Simulation summary

| crystal | symmetry | case | theory | remark | result |
|---|---|---|---|---|---|
| rocksalt TiC | - | - | MACE-MPA-0 (machine-learned potential) | without LO-TO splitting | ω_max(Γ) 461 cm⁻¹ |
| InAgO | Cmme | at 6 GPa | PBE+D3(BJ) | - | volume 17 Å3/atom |
| FePd | No. 166 | - | PBE | without LO-TO splitting | ω_max(Γ) 230 cm⁻¹ |
| Os3NiSb3As5 | No. 6 | - | PET-OMat-S (machine-learned potential) | - | Hill-averaged shear modulus GH 73.58 GPa; VRH Young's modulus 185.7 GPa |
| ordered Sn0.625Si0.375 | No. 215 | on the lattice of Sn5Ge3 | MACE-MPA-0 (machine-learned potential) | - | K0 41 GPa |
| CsCl-type RuSi | No. 221 | - | PBE | - | volume 13 Å3/atom |
| MoSeTe | No. 187 | - | PBE | - | conduction-band effective mass 0.70 m_e |
| TeMoO6 | P4/mmm | at 2.5 GPa | MS2 | - | DOS within ~0.2 eV of EF 0.045 states/eV per atom |